Q: What does LAK on r2SCAN geometries give for an O atom (bonded to 2 In and 2 Ga; 3.03 Å from the defect) at an O vacancy holding two H (charge +2; as one H on metal and a hydroxyl; the missing O was bonded to 1 In, 1 Ga and 1 Zn; nearest metals Zn at 1.9 Å, Ga at 1.9 Å, In at 2.3 Å, Ga at 3.3 Å and In at 3.7 Å) in a-In–Ga–Zn–O with cation ratio In:Ga:Zn = 3:2:1 (remark: such values missed their lab check; a learned potential made the glass)?
A: The ¹⁷O QCC (C_Q) is 2.84 MHz.

Task: estimate the HSE06 on r2SCAN geometries result for an O atom (bonded to 3 Ga; 3.02 Å from the defect) at interstitial H (charge -1; as a hydroxyl; nearest metals Ga at 2.3 Å, Zn at 2.6 Å, Ga at 2.6 Å, In at 2.8 Å and Zn at 2.9 Å) in amorphous In-Ga-Zn oxide (In:Ga:Zn = 1:4:1) (remark: such values missed their lab check; a learned potential made the glass; metals trap two of the electrons, and in HSE06 such forms are almost never as stable as charge +1; includes a lasting rearrangement of the glass).
Answer: ¹⁷O QCC (C_Q) 5.81 MHz